DFT results

Q: What does PBEsol give for an isolated Ta adatom on Cu(111) (remark: the same calculation in r2SCAN+rVV10 missed its lab check on barriers)?
A: The hopping diffusion barrier in the easiest direction is 0.050 eV.

Q: What does PBEsol give for a single Ti adatom on one layer of pseudomorphic Ti on Ta(110) (remark: not checked against measurements; functionals disagree on its spin; the added element's arrangement is assumed)?
A: The hopping diffusion barrier in the easiest direction is 0.126 eV.